First-principles data

CaZr2TeO8 (No. 65); SevenNet-l3i5+D3(BJ) (machine-learned potential); Hill shear modulus: 72.27 GPa; aggregate Young's modulus Y (VRH): 189.8 GPa; Hill-averaged Poisson ratio: 0.313; longitudinal sound velocity v_l (polycrystalline): 7.242 km/s; shear sound speed (polycrystalline): 3.779 km/s; Debye temperature from elastic wave velocities: 534.3 K
Ni2AuPb (Fm-3m); PET-OMAD-S (machine-learned potential); Hill shear modulus: 30.37 GPa; aggregate Young's modulus Y (VRH): 85.26 GPa; elastic constant C11: 163.5 GPa; elastic constant C12: 139.9 GPa; elastic constant C44: 56.08 GPa; Hill-averaged Poisson ratio: 0.404